Relaxed structures from a DFT study of the aqueous cleavage of the Si-N bond of Si(OH)3-NHSi(OH)3 (a cluster model of silicon nitride) by H3PO4 with H3O⁺; 3 further explicit waters, its parts already together

They can include metastable forms and fragments. Learned potentials proposed many of the starting structures.

The reactants' complex (19 H, 1 N, 14 O, 1 P and 2 Si atoms, charge +1, singlet), relaxed in B3LYP-D4 in a continuum of water:
37
pbc="F F F"
O 1.121 1.83 1.207
Si -0.489 2.01 1.551
O -1.134 2.736 0.241
O -0.775 2.981 2.837
N -1.135 0.484 1.983
Si -0.784 -1.129 1.551
O 0.831 -1.413 1.47
O -1.544 -2.028 2.691
O -1.366 -1.53 0.063
O -0.986 -0.627 -3.473
P -1.605 0.579 -2.7
O -2.584 0.043 -1.603
O -2.515 1.329 -3.74
O -0.596 1.548 -2.175
O 1.766 1.159 -1.225
O 0.046 -2.481 -2.01
O 2.188 -1.345 -0.868
O 2.453 0.194 2.93
H 1.681 1.331 1.854
H -0.982 2.339 -0.649
H -0.698 3.94 2.726
H -1.987 0.562 2.545
H 1.429 -0.951 2.109
H -1.673 -2.975 2.535
H -0.82 -2.022 -0.604
H 0.963 -2.225 -1.739
H -2.158 -0.545 -0.894
H -3.213 0.796 -4.162
H 0.87 1.255 -1.701
H 1.983 0.159 -1.153
H 1.589 1.468 -0.273
H 0.079 -3.394 -2.335
H -0.569 -1.38 -2.924
H 1.789 -1.445 0.035
H 3.107 -1.653 -0.81
H 2.307 0.328 3.881
H 3.41 0.071 2.826

The products' complex (19 H, 1 N, 14 O, 1 P and 2 Si atoms, charge +1, singlet), relaxed in B3LYP-D4 in a continuum of water:
37
pbc="F F F"
O 1.403 -1.936 1.424
Si 0.173 -1.745 2.44
O 0.313 -2.72 3.724
O -0.167 -0.235 2.895
N -1.348 -2.223 1.558
Si 1.341 1.293 -0.579
O 1.358 1.98 -2.046
O 1.639 -0.312 -0.667
O 2.427 1.955 0.445
O -2.033 1.344 1.704
P -1.639 1.228 0.174
O -0.081 1.587 0.181
O -1.765 -0.219 -0.281
O -2.387 2.246 -0.618
O -1.446 -0.541 -2.766
O 0.944 -1.612 -2.928
O 1.739 1.496 3.149
O -1.188 2.035 -3.09
H 1.514 -1.347 0.627
H 0.66 -3.621 3.637
H 0.575 0.449 3.028
H -1.565 -1.522 0.796
H 0.499 2.079 -2.527
H 1.422 -0.807 -1.5
H 3.377 1.847 0.285
H -1.462 0.772 2.282
H 0.967 -2.582 -2.881
H -2.173 -2.252 2.173
H -1.279 -3.149 1.117
H -1.605 -0.481 -1.736
H -1.359 0.427 -3.057
H -0.545 -0.977 -2.898
H 1.463 -1.374 -3.714
H 1.435 2.322 3.557
H 2.03 1.744 2.244
H -1.502 2.552 -3.847
H -1.734 2.298 -2.305

An intermediate (19 H, 1 N, 14 O, 1 P and 2 Si atoms, charge +1, singlet), relaxed in B3LYP-D4 in a continuum of water:
37
pbc="F F F"
O -0.83 -0.436 2.845
Si -0.738 -1.969 2.312
O -1.032 -3.006 3.524
O 0.691 -2.415 1.661
N -1.889 -2.077 0.948
Si -1.49 -0.936 -0.672
O -0.061 -1.794 -0.794
O -2.883 -1.564 -1.306
O -1.541 0.366 0.353
O -0.102 0.391 -4.41
P 0.041 0.642 -2.855
O 1.317 0.067 -2.31
O -0.056 2.198 -2.811
O -1.191 0.052 -2.14
O -0.867 2.904 -0.477
O 1.494 3.043 0.861
O 2.894 -0.719 1.666
O 2.598 0.93 -0.246
H -1.049 0.183 2.108
H -1.971 -3.045 0.613
H 0.655 -2.324 0.67
H -2.838 -1.825 1.25
H 0.617 -1.38 -1.369
H -3.096 -1.257 -2.2
H -1.368 1.267 -0.007
H 0.127 -0.51 -4.7
H 2.153 1.742 0.155
H -0.391 2.564 -1.919
H -1.704 -2.799 4.191
H -1.468 3.657 -0.36
H -0.063 3.086 0.069
H 1.424 2.936 1.825
H 2.026 3.846 0.731
H 2.154 -1.361 1.76
H 3.697 -1.256 1.572
H 2.052 0.585 -1.035
H 2.689 0.213 0.496

The products' complex (19 H, 1 N, 14 O, 1 P and 2 Si atoms, charge +1, singlet), relaxed in B3LYP-D4 in a continuum of water:
37
pbc="F F F"
O 1.62 -1.976 1.073
Si 0.474 -1.975 2.195
O 0.891 -3.1 3.279
O 0.032 -0.535 2.78
N -1.079 -2.537 1.409
Si 1.181 1.435 -0.59
O 1.048 2.256 -1.974
O 2.264 2.079 0.448
O 1.569 -0.128 -0.836
O -2.003 0.961 1.91
P -1.74 1.142 0.376
O -0.22 1.548 0.272
O -1.849 -0.295 -0.238
O -2.627 2.155 -0.236
O -1.649 -0.346 -2.737
O 0.931 -1.276 -3.146
O 1.738 1.356 3.125
O -1.511 2.436 -2.817
H 1.628 -1.293 0.347
H 0.419 -3.188 4.122
H 0.732 0.192 2.953
H -1.429 -1.832 0.724
H 0.142 2.4 -2.359
H 3.211 2.055 0.241
H 1.358 -0.568 -1.708
H -1.321 0.387 2.362
H 1.043 -2.24 -3.179
H -1.842 -2.684 2.086
H -0.965 -3.426 0.902
H -1.773 -0.356 -1.292
H -1.621 0.612 -2.961
H -0.755 -0.694 -2.961
H 1.407 -0.933 -3.921
H 2.02 1.651 2.231
H 2.55 1.074 3.573
H -2.048 2.55 -2
H -1.827 3.094 -3.454
